Calculated properties

At the rev-vdW-DF2//r2SCAN+rVV10 level, tetrakis(dimethylamido)hafnium adsorbed on a full inhibitor layer of 1,2-ethanedithiol (bound by ethanedithiol + OH* → C2H5S2* + H2O; 3.3 per nm²) on OH-terminated amorphous HfO2 (6.7 OH nm⁻²) (1.19 nm² periodic slab model) (remark: not checked against measurements; one patch of a glass that a learned potential made) shows a molecular ΔE_ads (negative for binding) of -0.69 eV.